crystal  symmetry  method  remark  result
ordered K0.5Na0.5In0.5Al0.5F3  F-43m  r2SCAN+rVV10  -  crystallographic density Dx 3.91 g/cm3; energy relative to competing phases 28 meV per atom; cohesive energy 4.58 eV/atom
CsNdTe2  P63/mmc  hybrid DFT (HSE06)  4f levels left out  theoretical band gap 1.91 eV
Cu19As2  P-3  DFT (r2SCAN)  -  K0 151 GPa
MgZnBeTe3  Cc  hybrid DFT (HSE06)  -  theoretical band gap 3.08 eV